DFT results

r²SCAN run on stishovite (O2Si), (001) slab, 6.7 Å thin film finished: electron affinity χ = 4.18 eV [measured: O2Si (amorphous): electron affinity 0.9 eV (300 K, approximate)]
GGA-PBE run on cubic Nb6PbSn in Pm-3, #200 finished: volume = 19.0 Å^3/atom
GGA-PBEsol run on GaSeTeTl, 2D sheet finished: density of states within about 0.4 eV of the Fermi energy = 0.116 states/eV per atom
AM05 run on monoclinic AlAs3Ga2 in Cm, #8, -1% biaxial strain in the (001) plane finished: calculated maximum bandgap in the neighbourhood of the Fermi energy = 0.923 eV, calculated occupied-unoccupied gap = 0.923 eV
PBE+D3(BJ) run on TaWS2Se2 in P-6m2, Sb substituting for Se, 1 in 8 finished: ΔE_sub = 2.02 eV
rev-vdW-DF2 run on trigonal Ge3SiSn2 in P3m1, #156, (11-20) slab, H-capped slab of thickness 8.4 Å finished: electron affinity χ = 3.72 eV
r2SCAN+rVV10 run on triclinic AuCoH4O4 in P-1, #2 finished: maximum spin magnetic moment on a single atom = 1.885 Bohr magnetons
GGA-PBE run on trigonal ordered Si0.5Ge0.5 in P3m1, #156, (11-20) slab, H-capped slab of thickness 4.0 Å finished: film thickness t between the outermost non-hydrogen atom centers = 1.949 Å, d_min (non-H atoms only) = 2.350 Å
r²SCAN run on β-Si3N4 in P63/m, O substituting for N (site 2 of 2), 1 in 16 finished: a = 7.626 Å, length of lattice vector c = 2.919 Å, mean dopant-site bond length (CN = 3) = 1.809 Å, per-atom volume change ΔV/V0 = 0.989 %
rev-vdW-DF2 run on CdI2-type Br2Fe in P-3m1, #164, 2D sheet, 2-layer finished: E_vac − EF = 5.42 eV
GGA-PBE run on MoGeSi in I4mm, Re substituting for Mo, 1 in 9 (remark: doubtful: it includes the strain energy of another functional's geometry) finished: ΔE_sub = 0.66 eV
GGA-PBEsol run on C14 Fe2Ta (remark: doubtful) finished: density of states within about 0.4 eV of the Fermi energy = 1.272 states/eV per atom, spin polarisation near the Fermi level = -0.13 %, maximum spin magnetic moment on a single atom = 0.817 Bohr magnetons
GGA-PBE run on ordered CdI1.5Cl0.5, 2D sheet finished: electron affinity χ = 4.20 eV
GGA-PBE run on orthorhombic CrGaMn2N in Pmm2, #25 (remark: doubtful: it includes the strain energy of another functional's geometry) finished: formation energy = -0.25 eV/atom
LDA run on trigonal MoS2Te2V in P3m1, #156, neutral Te on the Mo site (Te_Mo), 24-site supercell, all Δμ = 0 relative to the elemental phases (remark: doubtful: it includes the strain energy of another functional's geometry) finished: ΔEf = 4.49 eV
PET-OMAD-S (machine-learned potential) run on tetragonal Ag2Sc in I4/mmm, #139, (100) slab, 5.4 Å thin film finished: γ_surf = 1.61 J m-2
GGA-PBEsol run on monoclinic Au2Ge5K6Si3 in Pm, #6 finished: volume = 29.2 Å^3/atom
GGA-PBE run on orthorhombic CaCdZn in Ima2, #46, (010) slab, 16.0 Å thin film finished: density of states within about 0.2 eV of the Fermi energy = 0.599 states/eV per atom
r2SCAN+D3(BJ) run on trigonal ordered Hf0.5Ti0.5S2 in P3m1, #156 finished: a = 3.529 Å, length of lattice vector c = 11.69 Å
PBE+D2 run on Heusler Ag2LiSn, (110) slab, 6.9 Å thin film finished: E_vac − EF = 4.17 eV
r²SCAN run on monoclinic Ge2N4Si in Cc, #9, neutral Si on the Ge site (SiGe) (site 2 of 2), cell size N_atoms = 28 finished: mean outward NN displacement Δr around the defect = -0.089 Å, maximum host-atom displacement = 0.094 Å
HSE run on rock-salt BaTe in Fm-3m, #225, (110) slab, 10.0 Å thin film finished: calculated minimum direct band gap = 2.545 eV
GGA-PBE run on trigonal ordered HgSe0.5Te0.5 in P3m1, #156, (11-20) slab, 4.6 Å thin film finished: average nearest-neighbor distance = 2.653 Å, slab thickness d between the centres of the outermost atoms = 2.983 Å, minimum interatomic distance = 2.602 Å
LDA run on AgCdIn in Fmmm, (110) surface, 4.7 Å film finished: γ_surf = 0.78 J m-2